DFT results

With r²SCAN, we obtain for In-doped Cu at 650 K a Gibbs free energy of grain boundary segregation of -0.561 eV, a minimum segregation energy of -0.925 eV and a solute-induced volume change ΔV per solute atom of 9.811 Å^3.